Computed values

Task: estimate the CAM-B3LYP result for CdHg2S4Zn (space group I-4, No. 82).
Answer: V/N 24.3 A^3/atom

Q: What does vdW-DF3-opt2 give for PtSSe5Sn2 (space group P3m1, No. 156) (pressure: 2 GPa)?
A: The V/N is 22.4 A^3/atom.